Calculated properties

Task: estimate the DFT-r2SCAN result for Ti dopant at the fcc-Cu Σ27[1-10](115) STGB (on a Cu site at a distance of 2.6 Å from the grain boundary plane, 1 solute atom per 1.00 nm² of boundary) (remark: this method missed its lab check).
Answer: energy change on moving the solute from a substitutional site in bulk Cu to the segregation site 0.00 eV